Li3Ti3VPt4In4 in R3m by r²SCAN+rVV10 -> calculated energy gap 0.43 eV
BeCo2N2(10-1) in Pm by r2SCAN (remark: may be polar) -> γ_surf 1.00 J/m²
Ga2Si2O7 in P-1 by r2SCAN -> calculated density 4.22 g cm⁻³, cohesive energy Ec 5.74 eV per atom
Zn2HfSnN4 in P21 by r2SCAN -> magnetic moment 0.00 Bohr magnetons per atom
FeNbO4 in P-421m by r²SCANh -> calculated energy gap 3.08 eV [experimental value: FeNbO4 (phase not stated): optical gap = 2.05 eV (indirect, photoelectrolysis quantum efficiency)]
Sr2EuMgSi2O8 in P21/c by r2SCAN -> E_f -3.24 eV per atom
LiNbO3-type ZnSnO3 by G0W0 with spin-orbit coupling -> calculated energy gap 3.56 eV [experimental value: band gap = 3.4 eV]
ThZr6Ni7In3PbBi3 in R3 by r²SCAN+rVV10 -> magnetic moment 0.00 Bohr magnetons per atom